First-principles data

We ran optB88-vdW on ScSiGeNbO8 in I-4m2, No. 119 and found that its harmonic average of the effective mass of holes over crystal directions is 3.323 mₑ.

In experiments on TiO2 (anatase, I41/amd), the hole mass is 0.8 m_e (298 K). We ran LDA on TiO2 (titania) in P6_422, No. 181 (remark: doubtful) and found that its harmonic average of the effective mass of holes over crystal directions is 1.568 mₑ.

We ran PBE on LaLuO3 (lanthanum lutetium oxide) in P3m1, No. 156 (remark: doubtful) and found that its harmonic average of the effective mass of holes over crystal directions is 2.155 mₑ.

We ran PBEsol+D3 on SnCdMg2O4 in Pm, No. 6 (under 4 GPa pressure) (remark: doubtful: the cells may differ in a second way, such as a distortion that only some of them made, so their differences needn't come from the stated change) and found that its harmonic average of the effective mass of holes over crystal directions is 0.579 mₑ.

We ran PBE on Sn3HfO8 in P2/m, No. 10 and found that its harmonic average of the effective mass of holes over crystal directions is 1.700 mₑ.

When SnZrHfO6 in P3m1, No. 156 is calculated with PBE, the harmonic average of the effective mass of holes over crystal directions is 0.997 mₑ.

We ran PBE+D3(BJ) on ZnHgCl4 in P-4m2 and found that its harmonic average of the effective mass of holes over crystal directions is 1.141 mₑ.

When BaSrTi2O6 (BST 50/50) in Pm, No. 6 is calculated with LDA+U (remark: doubtful), the harmonic average of the effective mass of holes over crystal directions is 1.415 mₑ.